α-In2Se3-type monolayer of Ga2Se3 at the transition state of uniform polarization reversal, the polar form is taken with its fourfold metal below and sixfold above, doped by two symmetric gates, carriers at 300 K, atoms held fixed / GGA-PBEsol (remark: not checked against measurements) / electronic free energy relative to its polar form with 10×10¹³ holes per cm² 12.77 meV per 5-atom cell / electronic free energy relative to its polar form with 3×10¹³ holes per cm² 57.94 meV per 5-atom cell / electronic free energy relative to its polar form with 1×10¹³ holes per cm² 73.99 meV per 5-atom cell / electronic free energy relative to its polar form with no carriers 82.51 meV per 5-atom cell / electronic free energy relative to its polar form with 1×10¹³ electrons per cm² 86.66 meV per 5-atom cell / electronic free energy relative to its polar form with 3×10¹³ electrons per cm² 94.62 meV per 5-atom cell
an α-In2Se3-type monolayer of In2S3 at the transition state of uniform polarization reversal, the polar form is taken with its fourfold metal below and sixfold above, doped by two symmetric gates, carriers at 300 K, atoms held fixed / LDA (remark: not checked against measurements) / electronic free energy relative to its polar form with 10×10¹³ holes per cm² 44.61 meV per 5-atom cell / electronic free energy relative to its polar form with 3×10¹³ holes per cm² 32.04 meV per 5-atom cell / electronic free energy relative to its polar form with 1×10¹³ holes per cm² 28.78 meV per 5-atom cell / electronic free energy relative to its polar form with no carriers 27.26 meV per 5-atom cell / electronic free energy relative to its polar form with 1×10¹³ electrons per cm² 28.65 meV per 5-atom cell / electronic free energy relative to its polar form with 3×10¹³ electrons per cm² 31.41 meV per 5-atom cell